[r2SCAN meta-GGA] Ti4CrRh3 [P4/mmm]: magnetic moment = 0.1 μB/atom
[r2SCAN meta-GGA] tetragonal SnIn₅Mg₈ [I-4, no. 82]: In 5s PDOS at E_F (states/eV/In atom) = 0.087, In 5p PDOS at E_F (states/eV/In atom) = 0.58, Sn 5s PDOS at E_F (states/eV/Sn atom) = 0.046, Sn 5p PDOS at E_F (states/eV/Sn atom) = 0.58
[HSE06 hybrid DFT] monoclinic MgNi₄O₉ [P2/c, no. 13]: calculated band gap = 1.6 eV
[r2SCAN meta-GGA] PtSn4 [P4/nbm]: elastic tensor component C11 = 119 GPa, elastic tensor component C12 = 45.0 GPa, elastic tensor component C13 = 57.0 GPa, elastic tensor component C33 = 77.9 GPa, elastic tensor component C44 = 17.6 GPa, elastic tensor component C66 = 33.4 GPa
[r2SCAN meta-GGA] triclinic NbMgYBaO₆ [P1, no. 1]: shear modulus G = 75.8 GPa, modulus of elasticity = 193 GPa, Poisson's ratio = 0.27, mass density = 5.70 g/cm3, bulk modulus −V(∂P/∂V) = 139 GPa, universal anisotropy index A^U = 0.28
[r2SCAN meta-GGA] rhombohedral YbTlS₂ [R-3m, no. 166]: average QTAIM atomic volume of Tl = 29.0 Å³, average QTAIM atomic volume of Yb = 14.6 Å³, average QTAIM atomic volume of S = 28.8 Å³
[r2SCAN meta-GGA] K2NiIO6 [C2/m]: average volume per atom = 15 A^3/atom
[r²SCAN+U] trigonal VPuNaBr₆ [P-31c, no. 163]: Br 4p-band center vs. VBM (occupied states) = -2.66 eV
[r2SCAN meta-GGA] Sr2PtZn7 [P-4m2]: DOS at E_F = 0.45 per eV per atom
[HSE06 hybrid DFT] monoclinic C₁₃H₁₇FO₂ [C2, no. 5]: calculated E_g (direct) = 5.26 eV, calculated band gap with SOC = 5.26 eV
[r2SCAN meta-GGA] hexagonal Ga₃CoY₃Si₂ [P-62m, no. 189]: main component V_zz of the EFG tensor at Y = -2.55 ×10²¹ V/m², EFG asymmetry parameter η at the Y site = 0.26, main component V_zz of the EFG tensor at Co = 6.34 ×10²¹ V/m², EFG asymmetry parameter η at the Co site = 0.00, Co NQCC (absolute value) = 64.4 MHz, position of the highest-frequency peak in the cobalt NQR spectrum = 13.8 MHz
[r2SCAN meta-GGA] spinel Sc₂ZnO₄: EFG asymmetry parameter η at the O site = 0.00, O NQCC (absolute value) = 2.73 MHz, position of the highest-frequency peak in the oxygen NQR spectrum = 0.820 MHz
[r2SCAN meta-GGA] tetragonal Al₄ZnY₅ [P4/mmm, no. 123]: average QTAIM atomic volume of Y = 17.7 Å³, average QTAIM atomic volume of Zn = 26.6 Å³, average QTAIM atomic volume of Al = 29.3 Å³
[r²SCAN+rVV10] monoclinic Y₂LaCaSb₄ [P2/m, no. 10]: free-carrier plasma energy without interband screening = 2.69 eV, minimum unscreened plasma energy over polarizations = 2.39 eV, lowest plasmon excitation energy = 14.27 eV, fraction of incident sunlight absorbed by an opaque specimen = 63 %, daylight transmittance of a 10 nm film = 48 %, spectral width of the indefinite-permittivity range = 0.00 eV
[r2SCAN meta-GGA] Ba3CaRuO6 [R-3c]: m_n* parallel to the (001) plane = 8.1 m0, electron effective mass along [001] = 12 m0
[r²SCAN+rVV10] rhombohedral ordered Cs₀.₃₇₅Rb₀.₁₂₅K₀.₅Cl [R-3m, no. 166]: E_form = -2.3 eV per atom
[r2SCAN meta-GGA] monoclinic GdSrLiS₃ [C2/m, no. 12]: closest Li–S contact distance = 2.50 Å, closest Gd–S contact distance = 2.73 Å, closest Sr–S contact distance = 2.97 Å
[r²SCAN+rVV10] monoclinic C₁₁H₁₄N₂O [C2/c, no. 15]: E_form = -0.1 eV per atom
[r2SCAN meta-GGA] orthorhombic Au₅Ba₆Sb [Immm, no. 71]: DOS at E_F = 0.74 per eV per atom
[r²SCAN+U] La2NiFeO6 [C2/m]: average volume per atom = 12 A^3/atom
[r2SCAN meta-GGA] Co2Si-type SnPd₂: closest Pd–Sn contact distance = 2.67 Å
[r2SCAN meta-GGA] VWMn4 [F-43m]: interband contribution to ε_2 at 3 eV = 25, interband contribution to ε_2 at 5 eV = 11
[r²SCAN+rVV10] trigonal Cd₂PbCs₃Br₉ [P-3m1, no. 164]: m_n* parallel to the (001) plane = 0.27 m0, electron effective mass along [001] = 0.26 m0
[r²SCAN+rVV10] monoclinic BiInK₂O [P2₁/m, no. 11]: number of electrons in occupied 6s states per Bi atom = 1.7, Bi 6s-band center vs. VBM (occupied states) = -10.50 eV, number of electrons in occupied 6p states per Bi atom = 3.8, Bi 6p-band center vs. VBM (occupied states) = -1.82 eV, number of electrons in occupied 2p states per O atom = 5.2, O 2p-band center vs. VBM (occupied states) = -2.48 eV